Formula; System; Theory; Remark; Ga 1s BE shift (initial state only) vs. mean Ga BE of the defect-free film [eV]; Change in the atom's initial-state Ga 1s binding energy on introducing the defect [eV]
reduced-density amorphous InGaZnO4 (ρ = 5.24 g cm⁻³); "Ga atom (bonded to 4 O; 3.08 Å from the defect) at interstitial H (charge -1; as H on metal; nearest metals Zn at 1.6 Å, In at 2.0 Å, Ga at 2.9 Å, Ga at 3.1 Å and In at 3.3 Å)"; r²SCAN; "not checked against measurements; a learned potential made the glass; usually not the lowest form at this charge; without the cell's charged background, about 0.2 eV higher per unit of positive charge; with the core hole its sign may differ"; -0.35; -0.09